Calculated properties

B6Na (space group Pm-3m); DFT (r2SCAN); formation energy -0.06 eV/atom
AgCuO2 (space group C2/m); DFT (r2SCAN); formation energy -0.48 eV/atom
orthorhombic CoMnSi; DFT (r2SCAN); formation energy -0.46 eV/atom
As2MgO6 (space group C2/c); hybrid DFT (HSE06); formation energy -1.62 eV/atom
SrGe (space group Pnma); DFT (r2SCAN); formation energy -0.71 eV/atom
Cu3O7Sr2Y (space group Pmmm); DFT (r2SCAN); formation energy -2.08 eV/atom
ZrTa8Ni18 (space group I4/mmm); DFT (r2SCAN); formation energy -0.32 eV/atom
Ba3Zr8N12 (space group P-3m1); DFT (r2SCAN); formation energy -1.67 eV/atom